Calculated properties

Formula & System & Functional & Remark & Harmonic vibrational frequency (intensity-weighted average) [cm-1] & Morse estimate of the anharmonic vibrational wave number [cm-1] & Harmonic frequency ω of the deuterated analog (D for H) [cm-1] \\
\hline
OH-terminated α-cristobalite SiO₂(101) with 4.9 single Si-OH groups per nm² & band of the symmetric C-H stretch of CH3 bonded to Si (3 modes per cell) at the reacting site before the step O-SiMe3* + AlCl3 → O-AlCl2* + SiMe3Cl (earlier: SiMe3(NMe2) binds at O-H and loses NMe2 as HNMe2), cell covering 1.6 square nanometres & r2SCAN+rVV10 & such values missed their lab check in r2SCAN+rVV10 & 3008 & 2882 & 2162 \\